Q: What does PET-OMat-S (machine-learned potential) give for ScNbGe4 (I422)?
A: The elastic modulus C44 is 59.06 GPa.

Q: What does DFT-PBE give for HfTi4Cr2N7 (R3m)?
A: The ρ_calc is 6.992 g cm⁻³, the mean distance to the closest neighbouring atom is 2.116 Å, the cell parameter a is 3.037 Å, the c-axis lattice parameter is 51.04 Å and the average distance from the Cr site to its 6 nearest neighbors is 2.092 Å.

Task: estimate the DFT-PBEsol result for PbCdSe2 (R3m).
Answer: harmonic mean of the directional hole effective masses 0.558 m0

Task: estimate the DFT-PBE result for Ca2AuAs (Fm-3m) (remark: without LO-TO splitting).
Answer: ω_max(Γ) 190 cm⁻¹

Task: estimate the PBE+D3(BJ) result for CuGaSTe (I2_12_12_1) (-2.4% equibiaxial strain in (010)) (remark: doubtful: the gap is so narrow that the bands may be inverted).
Answer: electron effective mass m* 0.07 m0

Task: estimate the DFT-PBE result for YSc2InN4 (I4/mmm) (-2.4% uniaxial strain along [110]).
Answer: mean ε_trans 0.548 %

Q: What does MACE-MPA-0 (machine-learned potential) give for K2TaNbO6 (Fm-3m)?
A: The energy relative to the Pm phase is 1.82 meV atom⁻¹.

Q: What does DFT-PBEsol give for Pd2Au (Cmcm) (at p = 4 GPa)?
A: The d_max from Au to its first coordination shell is 2.803 Å and the volume strain ε_V is -1.935 %.

Q: What does DFT-PBEsol give for Ru3Co2Ga5 (R-3m) (under biaxial strain of +3% in the (0001) plane, other dimensions fixed) (remark: doubtful)?
A: The density of states within about 0.2 eV of the Fermi energy is 0.660 states/eV per atom.

Q: What does EAM (force field) give for FeNi2 (Cmmm)?
A: The mean atomic volume is 10.4 Å³/atom.

Task: estimate the DFT-PBE result for Al3InAs4 (P-43m) (-0.5% uniaxial strain along [110]).
Answer: lowest optical phonon frequency at Γ (imaginary shown as negative) 68.19 cm⁻¹

Q: What does DFT-r2SCAN give for ReRu (Pm-3m) (remark: doubtful: it includes the strain energy of another functional's geometry)?
A: The energy relative to the P3m1 phase is 608.4 meV atom⁻¹.

Task: estimate the B3LYP result for PTO (Amm2) (constrained to the PbZrO3 lattice).
Answer: theoretical band gap E_g 4.02 eV

Task: estimate the DFT-PBEsol result for Hf4Al2CN (P-3m1).
Answer: cell parameter a 3.204 Å, c-axis lattice parameter 14.22 Å, ρ_calc 10.43 g cm⁻³, mean distance to the closest neighbouring atom 2.409 Å, min. Al–1NN distance 2.939 Å and d_max from Al to its first coordination shell 3.204 Å

Q: What does PET-OMat-S+D3(BJ) (machine-learned potential) give for 2H-WSSe (+2% equibiaxial strain in (0001))?
A: The E(ε) − E(0) is 11.32 meV atom⁻¹ and the average in-plane stress (tensile positive) is 4.735 GPa.

Q: What does DFT-r2SCAN give for Na3CuBr4 (P-43m)?
A: The mean atomic volume is 31.2 Å³/atom.

Q: What does DFT-PBE give for YInAlN3 (P3m1)?
A: The bulk modulus B is 176 GPa.

Q: What does DFT-PBE give for Na2Li2TeSe3 (P3m1) (at p = 0.5 GPa)?
A: The cell parameter a is 4.529 Å, the c-axis lattice parameter is 10.79 Å, the ρ_calc is 3.675 g cm⁻³, the mean distance to the closest neighbouring atom is 2.737 Å, the min. Na–1NN distance is 2.880 Å and the d_max from Na to its first coordination shell is 3.033 Å.

Q: What does MACE-MPA-0 (machine-learned potential) give for AlIn2GaO6 (R3) (-1.5% equibiaxial strain in (0001))?
A: The E(ε) − E(0) is 6.049 meV atom⁻¹ and the average in-plane stress (tensile positive) is -5.871 GPa.

Task: estimate the MACE-MPA-0 (machine-learned potential) result for Li2TaOsS6 (R3).
Answer: bulk modulus B 51 GPa

Task: estimate the DFT-r2SCAN result for CdSnSb2 (I-42d).
Answer: formation energy per atom -0.09 eV per atom

Q: What does PET-OMAD-S (machine-learned potential) give for TiMoRu2 (P4/mmm) (+3% [001] uniaxial strain)?
A: The E(ε) − E(0) is 7.974 meV atom⁻¹ and the applied uniaxial stress (σ > 0 for tension) is 5.913 GPa.

Task: estimate the rev-vdW-DF2 result for Si2C3 (R-3m).
Answer: density of states within about 0.2 eV of the Fermi energy 0.203 states/eV per atom

Q: What does PBE+rVV10L give for thortveitite-type cadmium pyroarsenate (C2/m)?
A: The theoretical direct gap E_g,dir is 2.200 eV.

Task: estimate the DFT-r2SCAN result for NiCu (Pm-3m).
Answer: net magnetic moment μ 0.13 μB/atom

Task: estimate the DFT-PBE result for hcp Ru (P63/mmc) (+1% biaxial strain in the (0001) plane).
Answer: density of states within about 0.2 eV of the Fermi energy 0.782 states/eV per atom and average Fermi velocity 6.918 10⁵ m/s

Task: estimate the DFT-PBE result for MoAl5 (P6_322).
Answer: elastic modulus C33 270.9 GPa and elastic modulus C44 102.2 GPa

Q: What does DFT (LDA) give for zirconium dioxide (P4_2/nmc)?
A: The energy difference ΔE with respect to the fluorite structure is -13.93 meV atom⁻¹.

Q: What does MACE-MPA-0 (machine-learned potential) give for Ga2AlN3 (Cm) (+0.75% biaxial strain in the (001) plane)?
A: The E(ε) − E(0) is 1.256 meV atom⁻¹ and the average in-plane stress (tensile positive) is 2.344 GPa.

Q: What does DFT-r2SCAN give for TaMoN (P4/nmm) (-0.75% equibiaxial strain in (110))?
A: The density of states within about 0.2 eV of the Fermi energy is 0.249 states/eV per atom, the E(ε) − E(0) is 3.209 meV atom⁻¹ and the average in-plane stress (tensile positive) is -5.328 GPa.

Task: estimate the SevenNet-0 (machine-learned potential) result for HfVN2 (P4/mmm).
Answer: lowest optical phonon frequency at Γ (imaginary shown as negative) -213.6 cm⁻¹

Q: What does DFT-PBEsol give for fluorite-type nickel disilicide (at p = 8 GPa)?
A: The lowest optical phonon frequency at Γ (imaginary shown as negative) is 339.2 cm⁻¹.